Computed values

HSE predicts that the magnesium molybdenum nitride Mg₃MoN₄ [Pmn2₁] has an atomic volume of 12.7 Å³/atom.
GGA-PBEsol gives Rh3AgCu2Al2 [Pmmm] (+0.8% uniaxial strain along [010]) an atomic volume of 13.3 Å³/atom.
OFR2 predicts that Hg3ZnS2Te2 [P3m1] (-1.2% biaxial strain in the (0001) plane) has a strain energy per atom of 2.187 meV atom⁻¹ and a mean in-plane stress σ∥ (positive = tensile) of -1.014 GPa.
r2SCAN+D3(BJ) gives C₁₄N₂H₆SeS [P1] (at a pressure of 6 GPa) (remark: without LO-TO splitting) a highest phonon wavenumber at q = 0 (without LO–TO splitting) of 3298 cm⁻¹.